- Li3Sc2AlAs3I3 in P31m, trigonal, (10-10) surface plane, slab thickness = 6.0 Å: PBE computed smallest direct gap 0.737 eV
- ordered ZrSi0.5Ge0.5 in Pmn2_1, orthorhombic: PBEsol volume 18 Å³ per atom
- W3Mo2 in C2/m, (100) surface, 7.0 Å film: PBEsol density of states within about 0.2 eV of the Fermi level 0.863 states/eV per atom
- CdI2-type hafnium(IV) sulfide, Zr_Hf, 1 of 9 replaced: r²SCAN+D3(BJ)-ATM+SOC (remark: doubtful: it includes the strain energy of another functional's geometry) substitution energy 0.0 eV